LaMg₃Sb₃ (R-3)
functional: r2SCAN+rVV10
me* in the ab plane: 0.38 m_e
electron effective mass along c: 7.4 m_e

AgCuF₆ (P312)
functional: DFT-r2SCAN
me* in the ab plane: 2.8 m_e
electron effective mass along c: 1.9 m_e

RbSb₂F₇ (P2₁/c)
functional: r2SCAN+rVV10
electron effective mass along c: 0.78 m_e
effective electron mass in the b direction: 1.9 m_e

NaCa₂C₃H (P4/mbm)
functional: DFT-r2SCAN
me* in the ab plane: 1.8 m_e
electron effective mass along c: 0.49 m_e

YRuO₄ (P2₁/c)
functional: DFT-r2SCAN
electron effective mass along c: 0.44 m_e
effective electron mass in the b direction: 1.8 m_e
electron effective mass perpendicular to the bc plane: 8.9 m_e

ThH₂S (Pmmn)
functional: DFT-r2SCAN
effective electron mass in the b direction: 0.93 m_e
electron effective mass along c: 0.95 m_e
a-axis electron effective mass: 1.3 m_e

C₉H₁₉BN₄O₅ (Cc)
functional: r2SCAN+rVV10
effective electron mass at 7° to the a* axis: 0.94 m_e
effective electron mass in the b direction: 0.95 m_e
effective mass of electrons at an angle of 7° to the crystallographic c axis: 2.2 m_e

Sn₅O₆ (P2₁/c)
functional: r2SCAN+rVV10
effective mass of electrons at an angle of 6° to the crystallographic c axis: 0.30 m_e
effective electron mass in the b direction: 1.1 m_e
effective electron mass at 6° to the a* axis: 1.5 m_e

GaP (P42/mnm)
functional: DFT-r2SCAN
me* in the ab plane: 0.25 m_e
electron effective mass along c: 0.38 m_e
experimental value: GaP (F-43m): electron mass 0.25 m_e (n-type, cyclotron mass, B along [100], pulsed-field cyclotron resonance), electron mass 0.35 m_e (298 K)

NaLi₂PdCl₆ (P1)
functional: DFT-r2SCAN
effective electron mass at 22° to the [11−1] direction: 3.9 m_e
effective electron mass at 18° to the [1−1−1] direction: 5.5 m_e

Cs₃KAu₂Sb₂ (Pm)
functional: r2SCAN+rVV10
effective electron mass in the b direction: 0.39 m_e
electron effective mass along a direction 2° from [100]: 0.57 m_e
electron effective mass at 2° from the normal to the ab plane: 0.80 m_e

Rb2MnSiS4 (Fddd)
functional: r2SCAN+rVV10
effective electron mass in the b direction: 6.8 m_e
a-axis electron effective mass: 9.1 m_e
electron effective mass along c: 16 m_e

K₂Pt(NO₂)₃Cl₃ (P2₁/m)
functional: DFT-r2SCAN
effective electron mass in the b direction: 2.0 m_e
electron effective mass along a direction 21° from [100]: 3.4 m_e
effective electron mass at 2° to the [101] direction: 3.9 m_e

C₂₀H₃₄N₄O₈ (P-1)
functional: r2SCAN+rVV10
a-axis electron effective mass: 2.9 m_e
conduction-band effective mass 10° off the ac-plane normal: 22 m_e

CaPb₂PuO₆ (P2₁/c)
functional: DFT-r2SCAN
electron effective mass along a direction 4° from [100]: 5.1 m_e
electron effective mass at 4° from the normal to the ab plane: 15 m_e
effective electron mass in the b direction: 29 m_e

C₁₃H₁₄FNO₂S₂Si (P-1)
functional: r2SCAN+rVV10
effective electron mass at 18° to the [1−10] direction: 25 m_e
electron effective mass along a direction 20° from [100]: 48 m_e